SnSi7C8 [Pm] (-0.75% biaxial strain in the (001) plane) was studied in GFN1-xTB (tight binding), where its electron effective mass m* equals 0.58 m₀.
Within LDA, Mg2Ge2N3Cl3 [R3] (+3.6% biaxial strain in the (10-10) plane) is found to have an electron effective mass m* of 0.33 m₀.
GaAlN2 [P3m1] (+1% uniaxial strain along [0001]) was studied in LDA, where its electron effective mass m* equals 0.27 m₀.
KBiTi2O6 [C2/m] was studied in r2SCAN+D3(BJ) (remark: doubtful), where its electron effective mass m* equals 1.38 m₀.
Ag3VO4 [P-1] (+2% biaxial strain in the (001) plane) was studied in r2SCAN, where its electron effective mass m* equals 1.54 m₀.
PbCdSSe [R3m] (+3% biaxial strain in the (0001) plane) was studied in vdW-DF-C09 (remark: doubtful), where its electron effective mass m* equals 0.14 m₀.
SnZnO2 [P4mm] (at 1 GPa) was studied in PBE+D3(BJ), where its electron effective mass m* equals 0.49 m₀.
scheelite-type AgReO4 was studied in RPBE, where its electron effective mass m* equals 1.08 m₀.
CdZrO3 [R3c] (+1% biaxial strain in the (10-10) plane, other dimensions held) was studied in PBEsol, where its electron effective mass m* equals 0.40 m₀.
AlTaO4 [P-4m2] was studied in PBEsol (remark: doubtful), where its electron effective mass m* equals 0.80 m₀.
An atomically thin sheet of WSSe (+4% uniaxial strain along a shortest lattice vector, other dimensions held) was studied in r2SCAN, where its electron effective mass m* equals 0.28 m₀.
An atomically thin sheet of SnS2 was studied in WC, where its electron effective mass m* equals 0.39 m₀.